r²SCAN ΔSCF on r²SCAN+rVV10 geometries predicts that a Si atom (in C4H12NSi; bonded to 2 H and N, and to O of the surface) of the adsorbed product of the step O-H* + SiH2(NEt2)2 → O-SiH2(NEt2)* + HNEt2 on Si(100)-(2×1):H,OH with one of each on every dimer and all OH along the same edge of the row (θ = 0.85 nm⁻²) (remark: its lab check passed, but had no case like this; the surface is metastable, as it has a lower form; the product may have lower forms) has a core-level Si 2p3/2 binding energy (from the vacuum level of the adsorbate-free surface, calibrated to one measured line) of 106.11 eV, a core-level Si 2p3/2 binding-energy shift (relative to the substrate's own line) of 2.54 eV, an initial-state part of the Si 2p3/2 shift (relative to the substrate's own line) of 0.76 eV and a final-state (screening) part of the Si 2p3/2 shift (relative to the substrate's own line) of 1.78 eV. PBEsol ΔSCF on r²SCAN+rVV10 geometries predicts that a surface Si atom (bonded to 3 Co and 2 Si, and to In of the adsorbate; level with the adsorbate-free surface's top heavy atom; one of 2 alike) beside reacted InMe3 (split into CH3In (on Co and Si), CH3 (on Co and Si) and CH3 (on Si)) on clean Si-Co-Si trilayer-terminated CoSi2(111) (θ = 0.91 nm⁻²) (remark: its lab check passed, but had no case like this; other products may be lower) has a core-level Si 2p3/2 binding energy (from the Fermi level, calibrated to one measured line) of 99.06 eV and a core-level Si 2p3/2 binding-energy shift (relative to the substrate's own line) of -0.52 eV. r²SCAN ΔSCF on r²SCAN+rVV10 geometries predicts that a Si atom (in C4H12NSi; bonded to 2 H and N, and to N of the surface) of the adsorbed product of the step SiH2(NEt2)2 → SiH2(NEt2)* + NEt2* on bare TiN(100) (coverage 0.86 per nm²) (remark: its lab check passed, but had no case like this; the program warned about the relaxation's electronic state; the product may have lower forms; the hole is probably overscreened in this small cell) has a core-level Si 2p3/2 binding energy (from the Fermi level, calibrated to one measured line) of 102.05 eV. PBEsol ΔSCF on r²SCAN+rVV10 geometries gives a Si atom (in C2H8NSi; bonded to 2 H and N, and to O of the surface) of the adsorbed product of the step O-SiH2(NEt2)* → O-SiH2(NHEt)* + CH2=CH2 (earlier: SiH2(NEt2)2 binds at O-H and loses NEt2 as HNEt2) on amorphous SiO2 bearing 4.1 OH groups per square nanometer (θ = 0.69 nm⁻²) (remark: its lab check passed, but had no case like this; one small patch, and a learned potential made the glass; the surface is metastable, as it has a lower form; the product may have lower forms) a core-level Si 2p3/2 binding energy (from the vacuum level of the adsorbate-free surface, calibrated to one measured line) of 107.42 eV and a core-level Si 2p3/2 binding-energy shift (relative to the substrate's own line) of -1.17 eV.